r2SCAN+rVV10 gives the band of the bend of SiH bonded to Cl and two Si (the higher in wavenumber of 2 such; one mode per cell) at the reacting site before the step Cl* + H* → HCl(g) (with both atoms from the first of two neighbouring top atoms that aren't dimerised (SiH-Cl and GeH-H); each site atom also has an outer H) on otherwise H-covered Si(001)-2×1 (2.4 nm² cell) (remark: not checked against measurements; this method's intensities are noisy on Si and Ge, and weak ones by twofold or more) an infrared intensity per cell for polarization perpendicular to the surface of 18 km/mol. r2SCAN+rVV10 gives the band of the N-C stretch of CH2 bonded to C and N (mixed with the rock of CH3 bonded to C; the lower in wavenumber of 2 such; one mode per cell) at the reacting site after the step O-H* + Hf(NEtMe)4 → O-Hf(NEtMe)3* + HNEtMe on hydroxylated α-cristobalite SiO₂(101) (single silanols, 4.9 OH/nm²) (1.6 nm² cell) (remark: not checked against measurements; the product may have lower forms) an infrared intensity per cell for polarization perpendicular to the surface of 12 km/mol.